Simulation summary

Compound  Space group  Theory  Result
NpScK2S4  P2/m, no. 10  r2SCAN+rVV10  mean Bader charge on potassium atoms 0.80 e; mean Bader charge on scandium atoms 1.89 e; mean Bader charge on neptunium atoms 1.87 e; mean Bader charge on sulfur atoms -1.34 e
Mg3Ni4In2  P-3m1  r²SCAN  mean Bader charge on magnesium atoms 1.56 e; mean Bader charge on nickel atoms -1.03 e; mean Bader charge on indium atoms -0.27 e
YHf2Ga2  P4/mbm  r²SCAN  mean Bader charge on yttrium atoms 1.26 e; mean Bader charge on hafnium atoms 0.83 e; mean Bader charge on gallium atoms -1.46 e
CsNiRuBr6  P312  r2SCAN+U+rVV10  mean Bader charge on cesium atoms 0.87 e; mean Bader charge on nickel atoms 1.02 e; mean Bader charge on ruthenium atoms 0.95 e; mean Bader charge on bromine atoms -0.47 e
MgSrF4  Cmcm, no. 63  r²SCAN  mean Bader charge on strontium atoms 1.75 e; mean Bader charge on magnesium atoms 1.79 e; mean Bader charge on fluorine atoms -0.88 e
Pd2CrSi3  Pmc2_1, no. 26  r²SCAN  mean Bader charge on chromium atoms 0.45 e; mean Bader charge on palladium atoms -0.64 e; mean Bader charge on silicon atoms 0.28 e
Sn6Fe4Mg  I-42m, no. 121  r²SCAN  mean Bader charge on magnesium atoms 1.51 e; mean Bader charge on iron atoms -0.16 e; mean Bader charge on tin atoms -0.14 e
Pd4Sr3Sb4  Immm, no. 71  r2SCAN+rVV10  mean Bader charge on strontium atoms 1.43 e; mean Bader charge on palladium atoms -0.71 e; mean Bader charge on antimony atoms -0.36 e
IrPdSi  Pnma  r²SCAN  mean Bader charge on iridium atoms -1.39 e; mean Bader charge on palladium atoms -0.12 e; mean Bader charge on silicon atoms 1.51 e
In7Cu5Sc  Imm2, no. 44  r²SCAN  mean Bader charge on scandium atoms 1.43 e; mean Bader charge on copper atoms -0.24 e; mean Bader charge on indium atoms -0.03 e
Ni6Ti2Zr  P-1, no. 2  r²SCAN  mean Bader charge on zirconium atoms 1.47 e; mean Bader charge on titanium atoms 1.38 e; mean Bader charge on nickel atoms -0.70 e
Co6CaSb4  P-6m2, no. 187  r²SCAN  mean Bader charge on calcium atoms 1.35 e; mean Bader charge on cobalt atoms -0.04 e; mean Bader charge on antimony atoms -0.28 e
Ga2Te2IBr  Cm, no. 8  r2SCAN+rVV10  mean Bader charge on gallium atoms 0.86 e; mean Bader charge on tellurium atoms -0.40 e; mean Bader charge on iodine atoms -0.39 e; mean Bader charge on bromine atoms -0.52 e
BiSc  P6_3/mmc, no. 194  r2SCAN+rVV10  mean Bader charge on scandium atoms 1.54 e; mean Bader charge on bismuth atoms -1.54 e
In3RuSc3Si2  P-62m, no. 189  r²SCAN  mean Bader charge on scandium atoms 1.54 e; mean Bader charge on ruthenium atoms -1.43 e; mean Bader charge on indium atoms -0.05 e; mean Bader charge on silicon atoms -1.52 e
UAg3Ca2Se6  C2/m, no. 12  r2SCAN+rVV10  mean Bader charge on silver atoms 0.41 e; mean Bader charge on calcium atoms 1.48 e; mean Bader charge on uranium atoms 2.00 e; mean Bader charge on selenium atoms -1.03 e